Simulation summary

Ru2Ir3Co2 in C2/m by r2SCAN => density of states within about 0.2 eV of the Fermi level 1.001 states/eV per atom, spin polarisation near the Fermi level -15.75 %, largest spin moment on one atom 1.978 μB
Zr$_4$CSb$_2$As in P-3m1 by r2SCAN => density of states within about 0.2 eV of the Fermi level 0.482 states/eV per atom
SrSb$_2$(010) slab in P2$_1$/m, t$_{film}$ = 13.0 Å by WC => density of states within about 0.2 eV of the Fermi level 0.350 states/eV per atom
BaMg$_3$(110) slab in Fm-3m, t$_{film}$ = 16.5 Å by N12-SX => density of states within about 0.2 eV of the Fermi level 0.543 states/eV per atom
La$_2$RhSe in R-3m by OFR2 => density of states within about 0.2 eV of the Fermi level 0.643 states/eV per atom, mean Fermi velocity 3.851 10⁵ m/s
IrPtGe$_4$, thin (110)-oriented layer, film thickness ~8 Å by r2SCAN (remark: doubtful) => density of states within about 0.2 eV of the Fermi level 0.419 states/eV per atom
Ta$_3$W$_2$C$_5$ in Immm by rMS-RPBEl => density of states within about 0.2 eV of the Fermi level 0.361 states/eV per atom
Ti2NbPd in P4/mmm, (110) surface, 6.7 Å film by r2SCAN+SOC => density of states within about 0.2 eV of the Fermi level 1.483 states/eV per atom
Ba$_4$LaO$_5$(100) slab in I4, t$_{film}$ = 8.5 Å by HSEsol => density of states within about 0.2 eV of the Fermi level 0.180 states/eV per atom
Nb2GaC MAX phase in P63/mmc by PBEsol => density of states within about 0.2 eV of the Fermi level 0.428 states/eV per atom
MgHfZn$_2$(110) slab in Fm-3m, t$_{film}$ = 6.9 Å by SOGGA => density of states within about 0.2 eV of the Fermi level 0.554 states/eV per atom
NiAuIn$_2$ in P-3m1 by r2SCAN+SOC => density of states within about 0.2 eV of the Fermi level 0.402 states/eV per atom, mean Fermi velocity 8.714 10⁵ m/s
W$_2$Si(010) slab in Fddd, t$_{film}$ = 8.4 Å by HISS => density of states within about 0.2 eV of the Fermi level 0.509 states/eV per atom
Th$_2$Ge(101) slab in I4/mcm, t$_{film}$ = 6.9 Å by r2SCAN => density of states within about 0.2 eV of the Fermi level 1.062 states/eV per atom
Mg$_3$La$_4$Ge(110) slab in P4/mmm, t$_{film}$ = 5.6 Å by PBEsol => density of states within about 0.2 eV of the Fermi level 1.210 states/eV per atom
AuCu4 in I4/m, (110) surface, 16.5 Å film by PBEsol => density of states within about 0.2 eV of the Fermi level 0.305 states/eV per atom
CoNiSi in Pnma, (110) surface, 4.4 Å film by HSE03 => density of states within about 0.2 eV of the Fermi level 0.263 states/eV per atom, spin polarisation near the Fermi level 45.94 %, largest spin moment on one atom 1.890 μB
Nb$_6$WPt(100) slab in I4/mmm, t$_{film}$ = 4.6 Å by SOGGA => density of states within about 0.2 eV of the Fermi level 1.225 states/eV per atom
La$_4$YSe$_5$(001) slab in I4/m, t$_{film}$ = 6.0 Å by r2SCAN => density of states within about 0.2 eV of the Fermi level 0.415 states/eV per atom
ZrNi$_3$Zn$_2$(10-10) slab in P-3m1, t$_{film}$ = 10.8 Å by r2SCAN+rVV10 => density of states within about 0.2 eV of the Fermi level 0.610 states/eV per atom
WPd$_5$Cu$_4$(110) slab in P4/mmm, t$_{film}$ = 3.9 Å by optB88-vdW => density of states within about 0.2 eV of the Fermi level 0.722 states/eV per atom
Ta$_2$RuN$_3$(10-10) slab in P-62m, t$_{film}$ = 8.9 Å by PBEsol => density of states within about 0.2 eV of the Fermi level 0.649 states/eV per atom
MgLaPd$_4$In$_2$(11-20) slab in R-3m, t$_{film}$ = 4.5 Å by HSE06 => density of states within about 0.2 eV of the Fermi level 0.390 states/eV per atom
Ti$_2$MoMn$_3$(110) slab in P4/mmm, t$_{film}$ = 8.3 Å by r2SCAN (remark: doubtful) => density of states within about 0.2 eV of the Fermi level 0.911 states/eV per atom, spin polarisation near the Fermi level -25.02 %, largest spin moment on one atom 3.161 μB
Ba2AgSi, (11-20) film, about 9 Å thick (on the ordered crystal's own axes), with Zn for the outermost Ag by PBEsol => density of states within about 0.2 eV of the Fermi level 1.023 states/eV per atom
V$_3$Ni$_2$ in I4/mmm by PBEsol => density of states within about 0.2 eV of the Fermi level 0.925 states/eV per atom, elastic constant C11 373.9 GPa, elastic constant C12 127.0 GPa, elastic constant C13 152.5 GPa, elastic constant C33 379.9 GPa, elastic constant C44 102.5 GPa
Hf$_2$In$_5$, thin (100)-oriented layer, ca. 10 Å thick, outermost indium exchanged for zinc by rev-vdW-DF2 => density of states within about 0.2 eV of the Fermi level 0.771 states/eV per atom
CrIr(11-20) slab in P-6m2, t$_{film}$ = 4.0 Å by r2SCAN+rVV10 (remark: doubtful: the cells may be in different spin or electronic states, so their differences needn't come from the stated change) => density of states within about 0.2 eV of the Fermi level 0.922 states/eV per atom
YAgCuIn in F-43m, (110) surface, 4.8 Å film by HSE06 => density of states within about 0.2 eV of the Fermi level 0.391 states/eV per atom
SnGe$_2$(001) slab in I4$_1$/amd, hydrogen-terminated film, 18.0 Å thick by PBEsol => density of states within about 0.2 eV of the Fermi level 0.043 states/eV per atom, surface energy relative to the bulk and H2 molecules 0.472 J/m²
Fe$_3$Ga$_2$, thin (10-11)-oriented layer, ca. 8 Å thick, outermost iron exchanged for copper by HSE06 => density of states within about 0.2 eV of the Fermi level 0.329 states/eV per atom, spin polarisation near the Fermi level -22.89 %, largest spin moment on one atom 2.901 μB
TaNb$_2$Mo$_3$ in Amm2 by r2SCAN => density of states within about 0.2 eV of the Fermi level 0.647 states/eV per atom